Simulation summary

crystal, system, method, remark, result
non-crystalline In–Ga–Zn oxide with [In]:[Ga]:[Zn] = 1:4:1, "Ga atom (bonded to 5 O at 1.86 to 2.12 Å), pristine, quenched model 7", DFT-r2SCAN, "such values missed their lab check; a learned potential made the glass; the sign means little, as η is near 1", NQCC C_Q for Ga-71 -18.1 MHz; asymmetry parameter of the nuclear quadrupole interaction 0.98
short-circuited capacitor of monoclinic P21/c Hf₀.₅Zr₀.₅O₂ (001) between N-terminated TiN(111) electrodes, "8 cation planes thick, ordered alloy, clamped to the polar phase's lattice, twofold axis a along the polar phase's long axis, rock-salt TiN strained to fit the film, abrupt single-domain model", PBEsol on r2SCAN+rVV10 geometries, not checked against measurements; an electrode reconstructed, out-of-plane electric field strength in the film 0.6 MV/cm
aqueous cleavage of the Si-O bond of Si(C(CH3)3)(CH3)2-OSiH3 (a cluster model of a silylated oxide or low-k film) by F⁻, "microsolvated by 3 extra waters, 1 mol/L etchant, associative route", ωB97M-V/C-PCM//B3LYP-D4, this method missed its lab check; the change with temperature is unreliable, "log₁₀(k_TST/s⁻¹) per bond (80 °C, [etchant] = 1 M) -4.3"
fluorinated m-HfO₂(1̄11) at a coverage of 18.3 F atoms nm⁻², "surface Hf atom (bonded to 5 F and 3 O; 2.1 Å below the adsorbate-free surface's top heavy atom; one of 2 alike) beside intact adsorbed TiCl4, surface coverage 0.76 nm⁻²", PBEsol ΔSCF on r2SCAN+rVV10 geometries, "its lab check passed, but had no case like this; the surface is metastable, as it has a lower form; partly dissociated, with a bond stretched by over 18%; a bond of the surface opens; less sure for a transition metal in a compound", binding energy offset of the hafnium 4f7/2 photoemission peak from the substrate's own peak 0.44 eV